Computed values

compound & symmetry & theory & result \\
\hline
tetragonal In2AuPd & P4/mmm & MGGAC & density of electronic states g(E) within roughly 0.2 eV on either side of the Fermi level 0.260 states/eV per atom; mean carrier speed at the Fermi energy 10.68 10⁵ m/s \\
Cd2ZnSe3 & Cmc21 & DFT (PBEsol) & average volume per atom 26.1 Å³/atom \\